Calculated properties

alpha-Al$_2$O$_3$ (R-3c), nearest-neighbor F$_{O}$–V$_{Al}$ pair, charge -1, spin 1/2, about C1 symmetry, nucleus: Al with 6 O at 1.75 to 2.08 Å, 1.94 Å from the atom with the most spin; r2SCAN on HSE06 geometries; aluminum-27 nuclear quadrupole coupling eQV_zz/h -5.62 MHz; net spin within the atom's Voronoi cell -0.006 electrons
wurtzite AlN (P6$_3$mc), nearest-neighbor V$_{N}$–H$_{i}$ pair, charge +1, spin 1/2, about C1 symmetry, nucleus: Al with 3 N at 1.85 to 1.89 Å, with the most spin; r2SCAN on HSE06 geometries (remark: this charge is never the stable one); aluminum-27 nuclear quadrupole coupling eQV_zz/h 14.1 MHz; net spin within the atom's Voronoi cell 0.240 electrons